Calculated properties

Task: estimate the rev-vdW-DF2//r2SCAN+rVV10 result for the reaction Hf(NMe2)4 → Hf(NMe2)3* + NMe2* (Hf(NMe2)4 = tetrakis(dimethylamido)hafnium) at a full inhibitor layer of aniline (bound by aniline → C6H6N* + ½ H2; 3.9 per nm²) on clean copper (100) surface (1.01 nm² periodic slab model) (remark: not checked against measurements; the inhibitors move aside, over an unknown barrier).
Answer: reaction energy to the adsorbed products, relative to the separated reactants 1.12 eV